| crystal | space group | functional | result |
|---|---|---|---|
| tetragonal Sc$_2$Ru$_5$ZnSi$_2$ | P4/mbm, tetragonal | DFT-r2SCAN | Drude plasma energy ħΩ_p 3.31 eV; r.m.s. Fermi speed 3.29 ×10⁵ m/s; figure of merit ρ$_{0λ}$ 17.3 ×10⁻¹⁶ Ω m²; plasma frequency along the direction where it is lowest 2.54 eV; ħω_p (max) 4.47 eV; electrical resistivity times electron mean free path (ρ·λ) for transport along the best axis 10.2 ×10⁻¹⁶ Ω m² |
| rhombohedral LaMgCu$_4$Al$_2$ | R$\bar{3}$m, rhombohedral | DFT-r2SCAN | Drude plasma energy ħΩ_p 5.19 eV; r.m.s. Fermi speed 5.04 ×10⁵ m/s; figure of merit ρ$_{0λ}$ 11.0 ×10⁻¹⁶ Ω m²; plasma frequency along the direction where it is lowest 3.39 eV; ħω_p (max) 5.88 eV; electrical resistivity times electron mean free path (ρ·λ) for transport along the best axis 9.16 ×10⁻¹⁶ Ω m² |
| FeCr4F12 | Immm | r2SCAN+U | Drude plasma energy ħΩ_p 1.46 eV; r.m.s. Fermi speed 2.29 ×10⁵ m/s; figure of merit ρ$_{0λ}$ 55.2 ×10⁻¹⁶ Ω m²; plasma frequency along the direction where it is lowest 0.03 eV; ħω_p (max) 1.89 eV; electrical resistivity times electron mean free path (ρ·λ) for transport along the best axis 35.3 ×10⁻¹⁶ Ω m² |
| Zr3Ru2Si4 | C2/m | DFT-r2SCAN | Drude plasma energy ħΩ_p 3.03 eV; r.m.s. Fermi speed 3.70 ×10⁵ m/s; figure of merit ρ$_{0λ}$ 21.2 ×10⁻¹⁶ Ω m²; plasma frequency along the direction where it is lowest 2.06 eV; ħω_p (max) 3.62 eV; electrical resistivity times electron mean free path (ρ·λ) for transport along the best axis 16.0 ×10⁻¹⁶ Ω m² |
| monoclinic ScZr$_2$Ti$_3$N$_6$ | C2/m, monoclinic | DFT-r2SCAN | Drude plasma energy ħΩ_p 5.92 eV; r.m.s. Fermi speed 6.26 ×10⁵ m/s; figure of merit ρ$_{0λ}$ 9.31 ×10⁻¹⁶ Ω m²; plasma frequency along the direction where it is lowest 5.65 eV; ħω_p (max) 6.11 eV; electrical resistivity times electron mean free path (ρ·λ) for transport along the best axis 8.80 ×10⁻¹⁶ Ω m² |
| monoclinic Sr$_3$In$_3$Ga | C2/m, monoclinic | DFT-r2SCAN | Drude plasma energy ħΩ_p 2.86 eV; r.m.s. Fermi speed 5.25 ×10⁵ m/s; figure of merit ρ$_{0λ}$ 33.5 ×10⁻¹⁶ Ω m²; plasma frequency along the direction where it is lowest 1.03 eV; ħω_p (max) 4.44 eV; electrical resistivity times electron mean free path (ρ·λ) for transport along the best axis 14.1 ×10⁻¹⁶ Ω m² |
| cubic MnIrCuGa | F$\bar{4}$3m, cubic | DFT-r2SCAN | Drude plasma energy ħΩ_p 4.47 eV; r.m.s. Fermi speed 5.86 ×10⁵ m/s; figure of merit ρ$_{0λ}$ 14.8 ×10⁻¹⁶ Ω m² |
| cubic Zr$_2$FeCo | Fm$\bar{3}$m, cubic | DFT-r2SCAN | Drude plasma energy ħΩ_p 4.77 eV; r.m.s. Fermi speed 5.29 ×10⁵ m/s; figure of merit ρ$_{0λ}$ 12.0 ×10⁻¹⁶ Ω m²; transport spin polarization P$_t$ 44 % |
| orthorhombic Ca$_2$Au$_3$ | Cmcm, orthorhombic | DFT-r2SCAN | Drude plasma energy ħΩ_p 4.44 eV; r.m.s. Fermi speed 6.96 ×10⁵ m/s; figure of merit ρ$_{0λ}$ 18.5 ×10⁻¹⁶ Ω m²; plasma frequency along the direction where it is lowest 4.06 eV; ħω_p (max) 4.80 eV; electrical resistivity times electron mean free path (ρ·λ) for transport along the best axis 16.3 ×10⁻¹⁶ Ω m² |
| tetragonal CaIr$_2$Al$_2$ | P4/mbm, tetragonal | DFT-r2SCAN | Drude plasma energy ħΩ_p 4.79 eV; r.m.s. Fermi speed 7.14 ×10⁵ m/s; figure of merit ρ$_{0λ}$ 16.0 ×10⁻¹⁶ Ω m²; plasma frequency along the direction where it is lowest 4.30 eV; ħω_p (max) 5.02 eV; electrical resistivity times electron mean free path (ρ·λ) for transport along the best axis 15.4 ×10⁻¹⁶ Ω m² |
| CaLaBiO | P4/nmm | r2SCAN+rVV10 | Drude plasma energy ħΩ_p 1.22 eV; r.m.s. Fermi speed 2.79 ×10⁵ m/s; figure of merit ρ$_{0λ}$ 99.7 ×10⁻¹⁶ Ω m²; plasma frequency along the direction where it is lowest 0.94 eV; ħω_p (max) 1.34 eV; electrical resistivity times electron mean free path (ρ·λ) for transport along the best axis 85.2 ×10⁻¹⁶ Ω m² |
| Mn4CoZnN2 | P-6m2 | DFT-r2SCAN | Drude plasma energy ħΩ_p 1.66 eV; r.m.s. Fermi speed 2.01 ×10⁵ m/s; figure of merit ρ$_{0λ}$ 39.7 ×10⁻¹⁶ Ω m²; plasma frequency along the direction where it is lowest 1.26 eV; ħω_p (max) 1.82 eV; electrical resistivity times electron mean free path (ρ·λ) for transport along the best axis 33.8 ×10⁻¹⁶ Ω m² |